Hg on Ga's site in InGaZnO4 (P2/m) (Ga and Zn ordered in rows, charge -1, atom: Ga with 5 O at 1.88 to 1.97 Å, 3.2 Å from the defect) was studied in HSE06 ΔSCF on r2SCAN geometries (remark: such values missed their lab check, which had only other elements), where its core-level Ga 2p binding-energy shift (relative to the perfect crystal) equals -0.65 eV.
The reaction O-H* + SiH3(nBu) → O-SiH2(nBu)* + H2 (SiH3(nBu) = butylsilane) on amorphous SiO$_2$ with 4.1 OH per 100 Å² of surface (simulation cell cross-section 1.45 nm²) was studied in rev-vdW-DF2//r2SCAN+rVV10 (remark: not checked against measurements; one patch of a glass that a learned potential made; the slab has a lower form), where its reaction energy (from the separated reactants to the adsorbed products) equals -1.34 eV, its reaction energy (from the separated reactants to the separated products) equals -1.31 eV and its desorption energy of the gaseous product equals 0.04 eV.